Computed values

Measurements on MgGeO3 (phase not stated) find a refractive index of 1.759 (at 589 nm, greatest principal value). With PBEsol, we obtain for ilmenite-type magnesium metagermanate (R3̄, rhombohedral) a lowest optical phonon at the zone centre (negative if imaginary) of 197.1 cm⁻¹, a mean electronic relative permittivity of 3.673, a long-wavelength refractive index (mean over directions) of 1.917 and a birefringence (extraordinary less ordinary index) of -0.091.